Computed values

GGA-PBEsol predicts that KCrS2 (space group P-3m1) has a formation energy of -1.0 eV/atom.

HSE gives Ga substituting for Au (next to 3 In and 6 Lu) in LuAuIn (space group P31m) (1 in 9) a density of states within about 0.4 eV of the Fermi level of 0.293 states/eV per atom.

PBEsol+D3 predicts that the InAl2Sb3 (100) surface (space group C2) (20.0 Å film) (remark: doubtful: it includes the strain energy of another functional's geometry) has a surface energy of 0.7 J/m2.

SCAN+rVV10 gives an Au substitutional on Ni in Nb5Ni4P4 (space group P-1) (1 in 8) a density of states within about 0.4 eV of the Fermi level of 0.425 states/eV per atom.

GGA-PBEsol gives a S substitutional on N (site 4 of 5) in In3Ga3N5As (space group Cm) (1 in 15) a substitution energy of -1.0 eV.

vdW-DF2 gives Ca2Au4AgAl3 (space group C222) a density of states within about 0.4 eV of the Fermi level of 0.424 states/eV per atom.

SevenNet-0 (machine-learned potential) predicts that BaSr2Mg3O6 (space group C2) has a transverse speed of sound in a polycrystal of 3.017 km/s and an elastic Debye temperature of 394.4 K.

GGA-PBEsol gives the KNaRu2O6 (001) surface (space group C2/c) (6.8 Å film) (remark: not the ground state) a largest spin moment on one atom of 0.375 μB.